Calculated properties

Q: What does r²SCAN give for diffusion of interstitial F in hexagonal VSi2 (vanadium silicide) (P6_222, No. 180) (highest TS for [001] diffusion, F coordination: 2 Si + 1 V)?
A: The d_min(F-Si) is 1.80 Å, the d_min(F-V) is 1.91 Å, the distance from F to the nearest ideal Si lattice site is 1.40 Å and the F hop length is 2.00 Å.